P substituting for Ge in Si7Ge [R3] (1 in 4) was studied in r2SCAN, where its density of states within about 0.4 eV of the Fermi level equals 0.152 states/eV per atom.
Within PBEsol+D3(BJ), Au_Cu (site 1 of 2) in AgCu3 [P4/mmm] (under -2% of biaxial strain in the (001) plane, 16.7% Au) is found to have a density of states within about 0.4 eV of the Fermi level of 0.286 states/eV per atom.
Within SCAN, neutral Va_Ni in Heusler MnNi2Si (32-atom cell) is found to have a density of states within about 0.4 eV of the Fermi level of 0.538 states/eV per atom, a spin polarisation near the Fermi level of -29.81 %, a net spin moment of the cell of 33.42 μB and a largest spin moment on one atom of 3.734 μB.
Neutral Va_Na in AlNaSi [P4/nmm] (24-atom cell) was studied in LDA, where its density of states within about 0.4 eV of the Fermi level equals 0.209 states/eV per atom.
Within r2SCAN, silver(II) oxide (AgO) [P4_2/mmc] is found to have a density of states within about 0.4 eV of the Fermi level of 0.484 states/eV per atom.
Cu3AgTa2 [P3m1] was studied in r2SCAN, where its density of states within about 0.4 eV of the Fermi level equals 0.539 states/eV per atom.
Within r2SCAN, Ti2CN [R-3m] is found to have a density of states within about 0.4 eV of the Fermi level of 0.302 states/eV per atom.
As_Ge (next to 2 Si and 2 Sn) in SnSi3CGe3 [Pm] (16.7% As) was studied in PBEsol, where its density of states within about 0.4 eV of the Fermi level equals 0.182 states/eV per atom.
Within RPBE, Cu substituting for Co (site 3 of 3) in Co3Pd [Pmm2] (16.7% Cu) is found to have a density of states within about 0.4 eV of the Fermi level of 0.961 states/eV per atom, a spin polarisation near the Fermi level of -65.60 %, a net spin moment of the cell of 8.887 μB and a largest spin moment on one atom of 1.761 μB.
Within LDA, a 2D slab of TaHf3S3Se5 (remark: doubtful) is found to have a density of states within about 0.4 eV of the Fermi level of 0.261 states/eV per atom.
I substituting for S in NbWS2Se2 [P-6m2] (1 in 8) was studied in r2SCAN, where its density of states within about 0.4 eV of the Fermi level equals 0.385 states/eV per atom.
Within PBEsol, PdNi2TaTi2Ge3 [Amm2] is found to have a density of states within about 0.4 eV of the Fermi level of 0.632 states/eV per atom and an energy of mixing from Ti2TaPd3Ge3 and Ti2TaNi3Ge3 in the Amm2 structure of 3.16 meV/atom.